Ni6ZnSn (P-6m2, no. 187) | MACE-MPA-0 (machine-learned potential) | Hill shear modulus 66.04 GPa | E_VRH 174.8 GPa | elastic constant C11 258.5 GPa | elastic constant C12 131.1 GPa | elastic constant C13 104.9 GPa | elastic constant C33 289.8 GPa
V3Cr3Sb2 (R32, no. 155) | SevenNet-l3i5 (machine-learned potential) | heat of formation -0.08 eV per atom
UNi2Ge2 (I4/mmm, no. 139), biaxially strained by +2% in the (100) plane | SCAN+rVV10 | D(E) averaged from about 0.4 eV below to about 0.4 eV above EF 1.639 states/eV per atom | highest spin moment of any atom 2.236 μB
LaYMn4Si4 (P4/mmm) | DFT (PBE) | heat of formation -0.58 eV per atom